With r²SCAN, we obtain for tetragonal NiCu2Zn in P4/mmm, tetragonal a r²SCAN fraction of the positive part of CTE(300 K) compensated by modes with γi < 0 of 0.00 %, an αV/3 at 300 K (r2SCAN, full QHA) of 15.1 ×10⁻⁶ K⁻¹ and a mean linear CTE mismatch with 21 × 10⁻⁶/K at 300 K (r2SCAN) of 7.1 ×10⁻⁶ K⁻¹.